Calculations on Co4InS8 [F-43m] with r2SCAN yield a D(E) averaged from about 0.4 eV below to about 0.4 eV above E_F of 0.590 states/eV per atom.

With PBEsol, we obtain for ZrCo5NiSi6 [Cmm2] a D(E) averaged from about 0.4 eV below to about 0.4 eV above E_F of 0.660 states/eV per atom, a maximum atom-resolved spin moment of 0.035 Bohr magnetons and an energy relative to the composition-weighted average of ZrCo6Si6 and ZrNi6Si6 in their P6/mmm forms of 3.724 meV/atom.

With r2SCAN, we obtain for the (010) facet of Mg2Y3Au3In [Amm2] (film thickness 13.0 Å) a D(E) averaged from about 0.2 eV below to about 0.2 eV above E_F of 0.838 states/eV per atom.

With HSE12, we obtain for the (100) facet of YPd3Au4 [I4/mmm] (film thickness 6.1 Å) an electron work function of 4.59 eV.

Calculations on Zn substituting for Ag (6-fold site) in YAg5 [F-43m] (1 in 20) with HSE06 yield a D(E) averaged from about 0.4 eV below to about 0.4 eV above E_F of 0.417 states/eV per atom.

With HSEsol, we obtain for the (110) facet of Ag8Sb [I4/mmm] (film thickness 12.3 Å) (remark: doubtful: it includes the strain energy of another functional's geometry) an E_surf of 1.12 J/m^2.

With HSEsol, we obtain for a Fe-for-Ni substitution in ytterbium nickel borocarbide [I4/mmm] (dopant: Fe, 25%) a D(E) averaged from about 0.4 eV below to about 0.4 eV above E_F of 0.355 states/eV per atom.

Calculations on a Sb-for-Sn substitution in zeta-Cu10Sn3 [P63/m] (sublattice concentration 1/6) with r2SCAN+rVV10+SOC yield a D(E) averaged from about 0.4 eV below to about 0.4 eV above E_F of 0.223 states/eV per atom.